DFT results

Crystal  Space group  Case  Method  Result
Ru2ZnAl2  I4mm  -  DFT-r2SCAN  calculated Eg 0.00 eV
mercury gallium oxide HgGaO2  No. 10  -  r2SCANh  calculated Eg 0.59 eV
Nd3NaSiS7  No. 173  -  DFT-r2SCAN  electronic contribution to the dielectric constant from r2SCAN 6.24
CaTa2O4  P-6m2  (0001) surface  DFT-r2SCAN  specific surface energy 1.12 J m-2